## Sr2Pd [Pnma]
r2SCAN results
Bader volume averaged over Sr sites: 24.3 Å³
Bader volume averaged over Pd sites: 49.6 Å³

## Ga5 Rh3 Y2 [Ibam, No. 72]
r2SCAN results
Bader volume averaged over Y sites: 15.5 Å³
Bader volume averaged over Rh sites: 21.0 Å³
Bader volume averaged over Ga sites: 16.4 Å³

## C18H16O4 [P-1, No. 2]
r2SCAN+rVV10 results
Bader volume averaged over C sites: 9.4 Å³
Bader volume averaged over H sites: 6.5 Å³
Bader volume averaged over O sites: 15.9 Å³

## LaMgPd2 [Pmmn]
r2SCAN results
Bader volume averaged over La sites: 23.1 Å³
Bader volume averaged over Mg sites: 7.4 Å³
Bader volume averaged over Pd sites: 28.5 Å³

## F7 Na1 Pu2 [R-3m, No. 166]
r2SCAN+U results
Bader volume averaged over Na sites: 9.0 Å³
Bader volume averaged over Pu sites: 17.9 Å³
Bader volume averaged over F sites: 15.8 Å³

## C5H8O7P2S2 [C2/c]
r2SCAN+rVV10 results
Bader volume averaged over C sites: 9.3 Å³
Bader volume averaged over H sites: 3.2 Å³
Bader volume averaged over P sites: 3.4 Å³
Bader volume averaged over O sites: 17.1 Å³
Bader volume averaged over S sites: 24.8 Å³

## Al13 Pd2 [P-1, No. 2]
r2SCAN results
Bader volume averaged over Pd sites: 24.0 Å³
Bader volume averaged over Al sites: 14.2 Å³

## Cu1 Sb1 Te3 Tl1 [P21/m, No. 11]
r2SCAN+rVV10 results
Bader volume averaged over Tl sites: 30.1 Å³
Bader volume averaged over Cu sites: 14.5 Å³
Bader volume averaged over Sb sites: 23.9 Å³
Bader volume averaged over Te sites: 37.4 Å³

## N1 S1 Ta1 [R-3m, No. 166]
r2SCAN+rVV10 results
Bader volume averaged over Ta sites: 10.2 Å³
Bader volume averaged over N sites: 11.0 Å³
Bader volume averaged over S sites: 25.2 Å³

## Al1 Mn2 [I4/mmm, No. 139]
r2SCAN results
Bader volume averaged over Mn sites: 14.5 Å³
Bader volume averaged over Al sites: 11.6 Å³

## Au1 Cu6 Pt1 [P4/mmm, No. 123]
r2SCAN results
Bader volume averaged over Pt sites: 17.8 Å³
Bader volume averaged over Cu sites: 11.0 Å³
Bader volume averaged over Au sites: 17.9 Å³

## Ca1 Cr1 O1 Te2 [C2/m, No. 12]
r2SCAN results
Bader volume averaged over Ca sites: 13.1 Å³
Bader volume averaged over Cr sites: 11.4 Å³
Bader volume averaged over O sites: 14.3 Å³
Bader volume averaged over Te sites: 34.9 Å³

## Cu3 Mg1 Sc2 [P-3m1, No. 164]
r2SCAN results
Bader volume averaged over Sc sites: 11.4 Å³
Bader volume averaged over Mg sites: 6.0 Å³
Bader volume averaged over Cu sites: 23.1 Å³

## TiV2Ru5B2 [P4/mbm]
r2SCAN results
Bader volume averaged over Ti sites: 8.5 Å³
Bader volume averaged over V sites: 10.1 Å³
Bader volume averaged over Ru sites: 16.1 Å³
Bader volume averaged over B sites: 6.9 Å³

## Ag6TeF12 [R-3]
r2SCAN results
Bader volume averaged over Ag sites: 18.6 Å³
Bader volume averaged over Te sites: 12.7 Å³
Bader volume averaged over F sites: 14.2 Å³

## Al2 Li2 N8 O1 Sr4 Ta2 [P21/c, No. 14]
r2SCAN results
Bader volume averaged over Li sites: 3.2 Å³
Bader volume averaged over Sr sites: 18.0 Å³
Bader volume averaged over Al sites: 3.8 Å³
Bader volume averaged over Ta sites: 12.3 Å³
Bader volume averaged over O sites: 19.0 Å³
Bader volume averaged over N sites: 19.0 Å³